Calculated properties

Calculations on Ga8Mn4Sc (I4/mmm) with r2SCAN (remark: the magnetic order is undecided) yield a largest atomic magnetic moment of 2.74 μ_B, a μ0M of 0.60 T, a modulus of the electron spin polarization P(EF) of 37 % and an energetic preference for ferromagnetism over the lowest-lying alternative ordering of 4 meV per magnetic atom.
With r²SCAN+U, we obtain for MnSr3O5 (P21/m) a largest atomic magnetic moment of 2.59 μ_B, a μ0M of 0.00 T and an energetic preference for ferromagnetism over the lowest-lying alternative ordering of -16 meV per magnetic atom.
With r2SCAN, we obtain for Al3Mn (Pm-3m) a largest atomic magnetic moment of 3.36 μ_B, a μ0M of 0.00 T, a modulus of the electron spin polarization P(EF) of 0.00 % and an energetic preference for ferromagnetism over the lowest-lying alternative ordering of -67 meV per magnetic atom.
Calculations on RuAg4O5 (P-1) with r2SCAN yield a largest atomic magnetic moment of 1.26 μ_B and an energetic preference for ferromagnetism over the lowest-lying alternative ordering of -91 meV per magnetic atom.
Calculations on NiLu2O4 (P21/c) with r²SCAN+U yield a largest atomic magnetic moment of 1.69 μ_B, a μ0M of 0.00 T and an energetic preference for ferromagnetism over the lowest-lying alternative ordering of -1 meV per magnetic atom.
Calculations on PdCu2GeO5 (P-1) with r²SCAN+U yield a largest atomic magnetic moment of 0.66 μ_B, a μ0M of 0.00 T and an energetic preference for ferromagnetism over the lowest-lying alternative ordering of -24 meV per magnetic atom.
Calculations on nickel ferrite (Ima2) with r²SCAN+U yield a largest atomic magnetic moment of 3.97 μ_B, a μ0M of 0.00 T and an energetic preference for ferromagnetism over the lowest-lying alternative ordering of -191 meV per magnetic atom. When NiFe2O4 (Fd-3m) is measured, the ordered moment is 4.73 μB (for Fe, octahedral site, neutron diffraction). When NiFe2O4 (spinel, Fd-3m) is measured, the saturation magnetisation is 0.34 T (saturation).
Calculations on Ge2TcO6 (Pbcn) with r2SCAN yield a largest atomic magnetic moment of 1.60 μ_B, a μ0M of 0.00 T and an energetic preference for ferromagnetism over the lowest-lying alternative ordering of -118 meV per magnetic atom.
With r²SCAN+U, we obtain for MnP2O7 (Pa-3) a largest atomic magnetic moment of 2.53 μ_B, a μ0M of 0.29 T and an energetic preference for ferromagnetism over the lowest-lying alternative ordering of 3 meV per magnetic atom.
Calculations on CuPd3Ni2 (C2/m) with r2SCAN yield a largest atomic magnetic moment of 1.06 μ_B, a μ0M of 0.40 T and a modulus of the electron spin polarization P(EF) of 61 %.
With r2SCAN, we obtain for MnFeCo2Al4 (Imm2) a largest atomic magnetic moment of 3.04 μ_B, a μ0M of 0.00 T, a modulus of the electron spin polarization P(EF) of 0.00 % and an energetic preference for ferromagnetism over the lowest-lying alternative ordering of -17 meV per magnetic atom.
With r2SCAN, we obtain for NiFe4Nb2Zr (R3m) a largest atomic magnetic moment of 2.49 μ_B, a μ0M of 0.00 T, a modulus of the electron spin polarization P(EF) of 0.00 % and an energetic preference for ferromagnetism over the lowest-lying alternative ordering of -84.9 meV per magnetic atom.